First-principles data

According to rev-vdW-DF2, the reaction of adsorbed RuOF4 with adsorbed AlH3 to form adsorbed AlH3F and RuOF3 on Ru(0001) (remark: this method puts whole depositions too far uphill) has a reaction energy (each species adsorbed separately) of -2.28 eV.

According to HSE06 on r2SCAN geometries, an O atom (bonded to 2 Ga and 1 Zn at 1.86 to 2.00 Å) in amorphous Ga-Zn mixed oxide with a molar Ga-to-Zn ratio of 1:5 (pristine, quenched model 1) (remark: such values missed their lab check; a learned potential made the glass) has a quadrupole coupling C_Q of ¹⁷O of 4.26 MHz.